DFT results

We ran transition-state theory on r2SCAN+rVV10 on the reaction C3H9Si* + H2 → C3H10Si + H* at a full inhibitor layer of hexamethyldisilazane (bound by SiMe3(NHSiMe3) + H* → SiC3H9* + SiC3H11N; 2.8 per nm²) on amorphous SiO$_{2}$ with 4.1 OH/nm² (1.45 nm² surface unit cell, gas-phase pressure of 10 Pa) (remark: this method missed its lab check on layers' densities and losses; one patch of a glass that a learned potential made; the slab has a lower form) and found that its Arrhenius activation energy referenced to the adsorbed state at 250 °C is 2.45 eV, its log10 of the prefactor of the reaction from the adsorbed state in s⁻¹ at 250 °C is 9.2, its common logarithm of the forward reaction rate coefficient (per second, from the adsorbed state) at 250 °C is -14.4, its base-10 logarithm of the reverse rate coefficient in s⁻¹ at 250 °C is -2.9 and its log10 of the reactive sticking probability at 250 °C is -26.3.